DFT results

| Compound | Case | Theory | Remark | Result |
|---|---|---|---|---|
| InGaZnO4 quenched into the amorphous state at 270 K ps⁻¹ | O atom (bonded to 3 In and 1 Zn; 2.78 Å from the defect) at an O vacancy (charge 0; the missing O was bonded to 2 In and 2 Zn; nearest metals In at 1.4 Å, Zn at 2.0 Å, Zn at 2.0 Å, Zn at 3.3 Å and Ga at 3.3 Å) | LAK on r²SCAN geometries | such values missed their lab check; a learned potential made the glass; the structure isn't a minimum in HSE06; includes a lasting rearrangement of the glass | quadrupole coupling C_Q of ¹⁷O -2.89 MHz |
| gas-phase dissociation CuCp2 → CuCp + Cp | - | B2GP-PLYP-D3(BJ)//ωB97X-D3(BJ) | not checked against measurements | bond dissociation energy at 0 K 1.45 eV |